DFT results

Within r²SCAN with HSE06 band edges, N on P's site in CoP2 (P21/c) (site 4e at 0.16 0.13 0.82, in the growth that favours it most) (remark: further charges may be stable) is found to have a defect formation energy E^f for a mid-gap Fermi level of 2.47 eV. Within r2SCAN, a Cu$_3$Ag$_4$F$_{10}$(102) slab (#139) (CuF$_2$ termination above AgF, AgF, CuF$_2$ and AgF) is found to have a local magnetic moment of the topmost Cu atoms of 0.59 μB. Within HSE06, a vanadium-site vacancy in columbite-type V$_2$MgO$_6$ is found to have a charge-state transition level (+/0) referenced to the VBM of 0.48 eV, a charge-state transition level (+/0) under the CBM of 3.09 eV, a charge-state transition level (0/−) referenced to the VBM of 2.24 eV, a charge-state transition level (0/−) under the CBM of 1.32 eV, a charge-state transition level (−/2−) referenced to the VBM of 2.37 eV and a charge-state transition level (−/2−) under the CBM of 1.19 eV. a diamond-cubic Ge(110) slab (#227) (Ge termination above Ge, from the bulk band edges) was studied in HSE06, where its VBM depth below vacuum equals 4.80 eV. As measured, Ge (Fd-3m) has an ionisation energy of 4.9 eV (sum of gap and electron affinity). A zirconium atom occupying an yttrium lattice site in Ba$_2$YC$_2$O$_6$F$_3$ (#60) (in the growth limit that most favours this defect) was studied in r²SCAN with HSE06 band edges, where its defect formation energy E^f for a mid-gap Fermi level equals 0.62 eV. A lithium atom occupying a strontium lattice site in Sr$_3$Te$_2$S (#139) (Wyck. 2a, frac. coords. 0 0 0) was studied in HSE06 (remark: further charges may be stable), where its charge-state transition level (0/−) referenced to the VBM equals 0.04 eV and its charge-state transition level (0/−) under the CBM equals 2.46 eV. a PtFe$_4$W(100) slab (#216) (half a layer of Pt termination above 2 Fe) was studied in r2SCAN, where its vacuum work function equals 4.58 eV. A hydrogen interstitial defect in Al$_2$GaP$_3$ (#9) was studied in DD-RSH-CAM, where its charge-state transition level (+/−) referenced to the VBM equals 1.40 eV and its charge-state transition level (+/−) under the CBM equals 1.04 eV. a SrSbAsO$_6$(0001) slab (#149) (half a layer of Sr termination above 3 O) was studied in r2SCAN, where its computed surface gap equals 3.64 eV. a SnInZr$_6$(0001) slab (#187) (Zr$_3$In termination above Zr$_3$Sn and, on the other side, Zr$_3$Sn termination above Zr$_3$In) was studied in r2SCAN, where its surface energy γ̄ (mean of top and bottom surfaces) equals 1.59 J m⁻² and its isotropic part of the mean tensile surface stress equals 1.5 N/m. Within r²SCAN+rVV10, a SnBeSb$_2$(001) slab (#122) (half a layer of Sb termination above BeSn) is found to have a displacement of surface antimony atoms away from the middle of the slab of 0.08 angstrom. Within HSE06, palladium interstitial migration in orthorhombic Si$_2$N$_2$O (#36) (charge state 0) is found to have an E$_m$ along [0 0 1] of 0.43 eV.